Compound & System & Method & Remark & Migration barrier of the Cu interstitial or interstitialcy (along [-101]) [eV] & Migration barrier of the Cu interstitial or interstitialcy (along [1-21]) [eV] \\
\hline
Cu migration along the coincidence-lattice interface of Rh(111) with Si-terminated 3C-SiC(111) & surface cell ratio 4:3, misorientation 30°, ε1 = 0.7% and ε2 = 0.7% in SiC & DFT (r2SCAN) & this method missed its lab check; an idealized interface; may depend on the cell's width & 0.60 & 0.60 \\